DFT results

1. AuInSb2 (space group Pmm2, orthorhombic): mBEEF average volume per atom 24.5 A^3/atom
2. ordered Mg0.4Cd0.4Zn0.2Te (space group R3m, rhombohedral), strained +1.12% in shear between [0001] and [1-100]: DFT (LDA) calculated band gap 0.99 eV
3. CuPd5As (space group P4/mmm): SevenNet-0 (machine-learned potential) bulk elastic modulus 149 GPa
4. AlB3N4 (space group Cm, monoclinic), +0.8% strain applied along the [100] axis: rev-vdW-DF2 calculated band gap 2.61 eV
5. SnPb2MgTe2S2 (space group P2/m, monoclinic): r2SCAN+rVV10 average volume per atom 27.8 A^3/atom
6. PdNO2F6 (space group Cmmm, orthorhombic), P = 1.5 GPa: SCAN+rVV10 density of states within about 0.2 eV of the Fermi energy 0.464 states/eV per atom, spin polarisation near the Fermi level -91.57 %, largest local spin magnetic moment μ_spin 0.360 Bohr magnetons
7. Ta4Sr2Pb5BaO18 (space group P-6, hexagonal): DFT-r2SCAN average volume per atom 16.1 A^3/atom
8. HfRb2Cl6 (space group R-3, rhombohedral): DFT-PBEsol (remark: without LO-TO splitting) top zone-centre optical mode 329 cm-1
9. GaB3Sb2As2 (space group Cm, monoclinic), +2% strain along [010], no Poisson relaxation: LC-ωPBE calculated minimum direct band gap 5.564 eV
10. Ti2FeH2 (space group I4/mmm): DFT-PBEsol average volume per atom 9.2 A^3/atom
11. VTiCSi (space group Pmm2, orthorhombic): DFT-PBEsol density of states within about 0.2 eV of the Fermi energy 0.628 states/eV per atom
12. AuBa2 (space group Amm2, orthorhombic): DFT-PBEsol Hill-averaged Poisson ratio 0.303, isotropic aggregate VP 2.418 km s⁻¹, transverse sound velocity vt of the polycrystalline aggregate 1.285 km s⁻¹, Debye temperature derived from elastic moduli 123.1 K
13. Zr2Mg (space group I4/mmm): r2SCAN+SOC (remark: doubtful: it includes the strain energy of another functional's geometry) ΔEf -0.01 eV atom⁻¹
14. ordered K0.5Na0.25Li0.25CuSe (space group C2/m, monoclinic): DFT-r2SCAN ΔEf -0.76 eV atom⁻¹
15. FePd3 (space group P4/mmm): DFT-r2SCAN density of states within about 0.4 eV of the Fermi energy 0.849 states/eV per atom, ω_max(Γ) of the simulation cell 222.6 cm-1, largest local spin magnetic moment μ_spin 3.638 Bohr magnetons [expt.: FePd3 (Cu3Au type, Pm-3m): ordered moment 2.7 μB (for Fe)]
16. W3Hf2 (space group R-3m, rhombohedral), constrained to the Ti2W3 lattice: AM05 calculated band gap 0.00 eV
17. ZrTi2Ag3Zn3In3 (space group Cmm2): DFT-HSE06 density of states within about 0.4 eV of the Fermi energy 0.404 states/eV per atom, ΔE_mix vs. P4mm TiAgZnIn and P4mm ZrAgZnIn 2.904 meV/atom
18. Al3NiCoRu (space group P4mm, tetragonal): DFT-PBEsol (remark: without LO-TO splitting) top zone-centre optical mode 391 cm-1
19. LiBaSrCuO4 (space group Pmmm): HSEsol isotropic aggregate VP 5.482 km s⁻¹, transverse sound velocity vt of the polycrystalline aggregate 2.917 km s⁻¹, Debye temperature derived from elastic moduli 405.7 K
20. TiWTa2 (space group Fm-3m, cubic): DFT-r2SCAN ΔEf -0.01 eV atom⁻¹
21. CaSiAs2 (space group I-42d, tetragonal): mBEEF ΔEf -0.67 eV atom⁻¹
22. TlCl2Br (space group Cm, monoclinic): PBEsol+D3(BJ) average volume per atom 27.8 A^3/atom
23. Zn2CdBe2Se5 (space group R3m, rhombohedral): optB88-vdW calculated band gap 1.24 eV
24. ordered SnPTe0.5Se0.5 (space group Imm2, orthorhombic): DFT-r2SCAN density of states within about 0.2 eV of the Fermi energy 0.404 states/eV per atom
25. HfBaSe3 (space group P-1, triclinic): DD-r2SCANH calculated minimum direct band gap 1.108 eV
26. InAuAs2 (space group P2/m): DFT-HSE06 calculated band gap 0.00 eV
27. AlInBP3 (space group Cm, monoclinic): DFT (LDA) (remark: doubtful: it includes the strain energy of another functional's geometry) ΔEf -0.23 eV atom⁻¹
28. Ga3In3Sb2As2P2 (space group Cm, monoclinic): PET-MAD-S 1.6 (machine-learned potential) GH 31.04 GPa, Young's modulus (Voigt–Reuss–Hill average) 78.75 GPa, ω_max(Γ) of the simulation cell 325.6 cm-1, ΔE_mix vs. Cm In3Ga3Sb2P4 and Cm In3Ga3Sb2As4 -2.927 meV/atom, Hill-averaged Poisson ratio 0.268, hardness (Vickers, empirical estimate) 4.688 GPa
29. ordered BeSn0.5Si0.5P2 (space group I-4, tetragonal): DFT-PBEsol ΔEf -0.30 eV atom⁻¹
30. AuLuSTe (space group R-3m, rhombohedral): r2SCAN+D3(BJ) softest optical mode frequency at q = 0 (negative if unstable) 22.84 cm-1
31. double perovskite InLiK2F6: DFT-HSE06 calculated band gap 7.83 eV
32. Tl2MgSeSTe2 (space group P1, triclinic): DFT-PBEsol calculated band gap 0.30 eV